Q: What does PBEsol on HSE06 geometries give for W at the Hf position in ordered Hf0.5Zr0.5O2 (space group Pc, no. 7) (polar orthorhombic phase, Hf and Zr in alternate (001) planes, charge -2, spin 1, about C1 symmetry, nucleus: Zr with 7 O at 2.04 to 2.27 Å, 3.42 Å from the atom with the most spin) (remark: hardly checked against measurements for such a metal; this charge is never the stable one; the isotropic part is numerically unsure by about 3 MHz; the isotropic part lacks core polarization)?
A: The isotropic hyperfine parameter a for zirconium-91 is -8.78 MHz.

Task: estimate the r2SCAN on HSE06 geometries result for a pair made of C at the O position and Ge at the Zr position in monoclinic zirconia (space group P21/c, no. 14) (charge -1, spin 1/2, on the O site with 4 Zr at a mean 2.21 Å, about C1 symmetry, nucleus: Zr with 6 O at 2.02 to 2.34 Å and 1 C at 2.32 Å, 2.32 Å from the atom with the most spin) (remark: this charge is never the stable one; the isotropic part is numerically unsure by about 3 MHz; the isotropic part lacks core polarization; in a test radical the isotropic part was over 25% off the all-electron value).
Answer: isotropic hyperfine parameter a for zirconium-91 -12.1 MHz